Computed values

When PbSnTe2 (R-3m, #166) (temperature: 600, doping: 19) is calculated with a constant relaxation time in r2SCAN with spin-orbit coupling, the Seebeck coefficient with 10¹⁹ electrons per cm³ at 600 K from the bands alone is -133 μV/K and the Seebeck coefficient with 10¹⁹ holes per cm³ at 600 K from the bands alone is 202 μV/K.
We ran Boltzmann transport at a constant relaxation time (r2SCAN's bands fitted to HSE06's, with spin-orbit coupling) on CaIr2P2 (P3221) (temperature: 600, bands: hse06, doping: 19) and found that its Seebeck coefficient with 10¹⁹ electrons per cm³ at 600 K from the bands alone is -484 μV/K, its conductivity mass with 10¹⁹ electrons per cm³ at 600 K is 1.11 mₑ, its complexity factor with 10¹⁹ electrons per cm³ at 600 K is 3.0, its peak power factor with electrons at 600 K for 10 fs is 35.7 μW/(cm K²), its peak power factor with electrons at 600 K for 10 fs along the best axis is 49.0 μW/(cm K²) and its ratio of the best axis's peak power factor with electrons at 600 K to the worst axis's at that doping is 1.7.
When MgBeSn2P4 (I-4, #82) (temperature: 600, bands: hse06, doping: 19) is calculated with Boltzmann transport at a constant relaxation time (r2SCAN's bands fitted to HSE06's, with spin-orbit coupling), the Seebeck coefficient with 10¹⁹ electrons per cm³ at 600 K from the bands alone is -414 μV/K, the conductivity mass with 10¹⁹ electrons per cm³ at 600 K is 0.42 mₑ, the complexity factor with 10¹⁹ electrons per cm³ at 600 K is 5.1, the peak power factor with electrons at 600 K for 10 fs is 56.7 μW/(cm K²), the peak power factor with electrons at 600 K for 10 fs along the best axis is 77.2 μW/(cm K²) and the ratio of the best axis's peak power factor with electrons at 600 K to the worst axis's at that doping is 4.9.
We ran Boltzmann transport at a constant relaxation time (r2SCAN's bands fitted to HSE06's, with spin-orbit coupling) on Y2CSe (R-3m) (temperature: 600, bands: hse06, doping: 19) and found that its Seebeck coefficient with 10¹⁹ electrons per cm³ at 600 K from the bands alone is -317 μV/K, its conductivity mass with 10¹⁹ electrons per cm³ at 600 K is 0.24 mₑ, its complexity factor with 10¹⁹ electrons per cm³ at 600 K is 4.5, its peak power factor with electrons at 600 K for 10 fs is 25.2 μW/(cm K²), its peak power factor with electrons at 600 K for 10 fs along the best axis is 27.5 μW/(cm K²) and its ratio of the best axis's peak power factor with electrons at 600 K to the worst axis's at that doping is 1.3.
We ran Boltzmann transport at a constant relaxation time (r2SCAN's bands fitted to HSE06's, with spin-orbit coupling) on Na2AuSb (Cmcm) (temperature: 600, bands: hse06, doping: 19) and found that its Seebeck coefficient with 10¹⁹ electrons per cm³ at 600 K from the bands alone is -294 μV/K, its conductivity mass with 10¹⁹ electrons per cm³ at 600 K is 0.24 mₑ, its complexity factor with 10¹⁹ electrons per cm³ at 600 K is 2.9, its peak power factor with electrons at 600 K for 10 fs is 18.1 μW/(cm K²), its peak power factor with electrons at 600 K for 10 fs along the best axis is 41.9 μW/(cm K²) and its ratio of the best axis's peak power factor with electrons at 600 K to the worst axis's at that doping is 9.5.
When KSnSb (P63mc, #186) (temperature: 600, doping: 19) is calculated with a constant relaxation time in r2SCAN with spin-orbit coupling, the Seebeck coefficient with 10¹⁹ electrons per cm³ at 600 K from the bands alone is -388 μV/K and the Seebeck coefficient with 10¹⁹ holes per cm³ at 600 K from the bands alone is 287 μV/K.
We ran Boltzmann transport at a constant relaxation time (r2SCAN's bands fitted to HSE06's, with spin-orbit coupling) on ZnGeAsP (I212121, #24) (temperature: 600, bands: hse06, doping: 19) and found that its Seebeck coefficient with 10¹⁹ electrons per cm³ at 600 K from the bands alone is -394 μV/K, its conductivity mass with 10¹⁹ electrons per cm³ at 600 K is 0.27 mₑ, its complexity factor with 10¹⁹ electrons per cm³ at 600 K is 8.0, its peak power factor with electrons at 600 K for 10 fs is 64.1 μW/(cm K²), its peak power factor with electrons at 600 K for 10 fs along the best axis is 67.5 μW/(cm K²) and its ratio of the best axis's peak power factor with electrons at 600 K to the worst axis's at that doping is 1.1.
When Th3PN3 (R3m, #160) (temperature: 600, bands: hse06, doping: 19) is calculated with Boltzmann transport at a constant relaxation time (r2SCAN's bands fitted to HSE06's, with spin-orbit coupling), the Seebeck coefficient with 10¹⁹ electrons per cm³ at 600 K from the bands alone is -474 μV/K, the conductivity mass with 10¹⁹ electrons per cm³ at 600 K is 1.03 mₑ, the complexity factor with 10¹⁹ electrons per cm³ at 600 K is 2.7, the peak power factor with electrons at 600 K for 10 fs is 34.5 μW/(cm K²), the peak power factor with electrons at 600 K for 10 fs along the best axis is 44.2 μW/(cm K²) and the ratio of the best axis's peak power factor with electrons at 600 K to the worst axis's at that doping is 2.9.